Calculated properties

LAK on r2SCAN geometries predicts that GaAlAs2 (space group P-4m2) in which Si replaces 6.25% of the Ga atoms (6.8×10²⁰ cm⁻³) (ordered alloy, periodic array of neutral dopants, at the undoped r2SCAN lattice, no spin-orbit coupling) (remark: not checked against measurements) has a Γ-valley energy relative to the conduction band minimum in the undoped host of 0.143 eV, a change in Γ-valley energy upon doping, measured from the conduction band edge of 0.009 eV, an EC at 0.94 of ΓM minus E_CBM (undoped host) of 0.248 eV and a Δ energy of the conduction valley 0.94 of the way from Γ to M above the CBM, doped vs. undoped of 0.036 eV.

HSE06 on r2SCAN geometries predicts that GaAlAs2 (space group P-4m2) in which Cd replaces 6.25% of the Al atoms (6.8×10²⁰ cm⁻³) (ordered alloy, periodic array of neutral dopants, at the undoped r2SCAN lattice, no spin-orbit coupling) (remark: not checked against measurements) has a Γ-valley energy relative to the conduction band minimum in the undoped host of 0.051 eV, a change in Γ-valley energy upon doping, measured from the conduction band edge of -0.008 eV, an EC at 0.94 of ΓM minus E_CBM (undoped host) of 0.254 eV and a Δ energy of the conduction valley 0.94 of the way from Γ to M above the CBM, doped vs. undoped of 0.036 eV.